Computed values

[r2SCAN+rVV10 on rescaled PBEsol geometries] NiSi2, A step (close-packed, with a square microfacet) on the (111) surface, fluorite structure, unreconstructed, one layer high (remark: this method missed its lab check; not converged with the slab's thickness or the k-mesh): ratio of step energies (this one's per length to that of the B step (close-packed, with a triangular microfacet)) = 1.97